crystal, space group, system, functional, remark, result
FePt2, -, "(10-10)-oriented film, thickness ≈ 15 Å, Mn substituted for the outermost Fe", GGA-PBEsol, -, density of electronic states g(E) within roughly 0.2 eV on either side of the Fermi level 0.715 states/eV per atom; electron spin polarization in an energy window around EF -29.92 %; largest local magnetic moment (spin contribution) 4.012 μ_B
tetragonal BaPtSi3, "I4mm, No. 107", "(100) surface, thickness t = 6.6 Å", HSE, -, density of electronic states g(E) within roughly 0.2 eV on either side of the Fermi level 0.435 states/eV per atom
orthorhombic Sr2Au2Bi, "Cmmm, No. 65", "(110) surface, thickness t = 13.5 Å", mTASK, -, density of electronic states g(E) within roughly 0.2 eV on either side of the Fermi level 0.242 states/eV per atom
AgAl, P4/mmm, "(100) surface, 12.8 Å film", DFT-LDA, -, density of electronic states g(E) within roughly 0.2 eV on either side of the Fermi level 0.335 states/eV per atom
orthorhombic Pt6AuCu5, "Immm, No. 71", "(001) surface, thickness t = 11.6 Å", HSE, doubtful, density of electronic states g(E) within roughly 0.2 eV on either side of the Fermi level 0.484 states/eV per atom
tetragonal Ca5Zn4Ga, "P4/mmm, No. 123", "(101) surface, thickness t = 7.1 Å", GGA-PBEsol, -, density of electronic states g(E) within roughly 0.2 eV on either side of the Fermi level 0.814 states/eV per atom
SrZrPt2, P4/mmm, "(110) surface, 4.8 Å film", r²SCAN, -, density of electronic states g(E) within roughly 0.2 eV on either side of the Fermi level 0.636 states/eV per atom
orthorhombic MgY2, "Cmcm, No. 63", "(001) surface, thickness t = 8.1 Å", r2SCAN+D3(BJ)-ATM, -, density of electronic states g(E) within roughly 0.2 eV on either side of the Fermi level 1.486 states/eV per atom
trigonal TiNb2Ru3, "P-3m1, No. 164", -, vdW-DF3-opt2, -, density of electronic states g(E) within roughly 0.2 eV on either side of the Fermi level 1.358 states/eV per atom
tetragonal NbRh5In4, "P4/mmm, No. 123", -, HSE, -, density of electronic states g(E) within roughly 0.2 eV on either side of the Fermi level 0.403 states/eV per atom
orthorhombic MoRh2, "Pnma, No. 62", "(001) surface, thickness t = 8.2 Å", HISS, -, density of electronic states g(E) within roughly 0.2 eV on either side of the Fermi level 0.463 states/eV per atom
LaNi4In6, I-42m, "(001) surface, 9.5 Å film", HISS, -, density of electronic states g(E) within roughly 0.2 eV on either side of the Fermi level 0.546 states/eV per atom
monoclinic W2Mo8Cr, "C2/m, No. 12", "(100) surface, thickness t = 7.6 Å", r2SCAN+rVV10, -, density of electronic states g(E) within roughly 0.2 eV on either side of the Fermi level 0.878 states/eV per atom
orthorhombic Pt5In, "Cmmm, No. 65", "(010) surface, thickness t = 6.0 Å", GGA-PBEsol, doubtful, density of electronic states g(E) within roughly 0.2 eV on either side of the Fermi level 0.921 states/eV per atom
hexagonal HfAuAl, "P-6m2, No. 187", "(11-20) surface, thickness t = 4.4 Å", r²SCAN, -, density of electronic states g(E) within roughly 0.2 eV on either side of the Fermi level 0.903 states/eV per atom
SrAu2AgAl2, -, "(11-20)-oriented film, thickness ≈ 9 Å, Cd substituted for the outermost Ag", r²SCAN, doubtful, density of electronic states g(E) within roughly 0.2 eV on either side of the Fermi level 0.431 states/eV per atom
Sc2Co3Al, -, "(10-10)-oriented film, slab thickness of about 9 Å, surface indexed in the ordered cell", GAM, -, density of electronic states g(E) within roughly 0.2 eV on either side of the Fermi level 1.425 states/eV per atom; electron spin polarization in an energy window around EF -50.25 %; largest local magnetic moment (spin contribution) 1.356 μ_B
tetragonal VRh8, "I4/mmm, No. 139", "(110) surface, thickness t = 11.3 Å", GGA-PBEsol, -, density of electronic states g(E) within roughly 0.2 eV on either side of the Fermi level 1.336 states/eV per atom
tetragonal Co2NiCu2, "I4mm, No. 107", -, vdW-DF-cx, -, density of electronic states g(E) within roughly 0.2 eV on either side of the Fermi level 0.971 states/eV per atom; electron spin polarization in an energy window around EF -65.82 %; largest local magnetic moment (spin contribution) 1.588 μ_B
CaNbB4, -, "(11-20)-oriented film, thickness ≈ 8 Å", HSE, -, density of electronic states g(E) within roughly 0.2 eV on either side of the Fermi level 0.303 states/eV per atom
monoclinic NbW3Mo6, "P21/m, No. 11", "(010) surface, thickness t = 4.4 Å", HSE, -, density of electronic states g(E) within roughly 0.2 eV on either side of the Fermi level 0.777 states/eV per atom
Mg2ScSn3, -, "(100) film, about 9 Å thick ({110} on the underlying tetragonal axes), with Zn for the outermost Mg", HISS, -, density of electronic states g(E) within roughly 0.2 eV on either side of the Fermi level 0.455 states/eV per atom
Sc3RhGaAl2Sn2, -, "(010) film, about 12 Å thick ({10-10} on the underlying hexagonal axes)", DFT-LDA, -, density of electronic states g(E) within roughly 0.2 eV on either side of the Fermi level 0.525 states/eV per atom
tetragonal NiCuAl2, "P4/mmm, No. 123", -, SCAN+rVV10, -, density of electronic states g(E) within roughly 0.2 eV on either side of the Fermi level 0.226 states/eV per atom; mean magnitude of the group velocity on the Fermi surface 9.311 10⁵ m/s
rhombohedral Co2AgAl4, "R-3m, No. 166", "(11-20) surface, thickness t = 7.0 Å", r²SCAN, -, density of electronic states g(E) within roughly 0.2 eV on either side of the Fermi level 0.490 states/eV per atom; electron spin polarization in an energy window around EF -22.48 %; largest local magnetic moment (spin contribution) 1.527 μ_B
Ta5Pt, C2/m, "(100) surface, 19.3 Å film", r2SCAN+SOC, -, density of electronic states g(E) within roughly 0.2 eV on either side of the Fermi level 0.811 states/eV per atom
tetragonal HfZr2Ga2, "P4/mbm, No. 127", "(100) surface, thickness t = 3.6 Å", v2-sregTM, -, density of electronic states g(E) within roughly 0.2 eV on either side of the Fermi level 1.800 states/eV per atom
orthorhombic MgNiSi, "Pnma, No. 62", "(110) surface, thickness t = 10.1 Å", HSE, -, density of electronic states g(E) within roughly 0.2 eV on either side of the Fermi level 0.345 states/eV per atom
cubic zirconium nitride, -, "(110) surface, thickness t = 9.7 Å", GGA-PBEsol, -, density of electronic states g(E) within roughly 0.2 eV on either side of the Fermi level 0.362 states/eV per atom
rhombohedral SrCu3, "R-3m, No. 166", "(11-20) surface, thickness t = 8.3 Å", TASK, -, density of electronic states g(E) within roughly 0.2 eV on either side of the Fermi level 0.293 states/eV per atom
hexagonal YSc2Al6, "P6/mmm, No. 191", "(10-10) surface, thickness t = 6.7 Å", HSE, doubtful, density of electronic states g(E) within roughly 0.2 eV on either side of the Fermi level 0.490 states/eV per atom
tetragonal NiZnAl4, "I41/amd, No. 141", "(110) surface, thickness t = 6.1 Å", GGA-PBEsol, -, density of electronic states g(E) within roughly 0.2 eV on either side of the Fermi level 0.457 states/eV per atom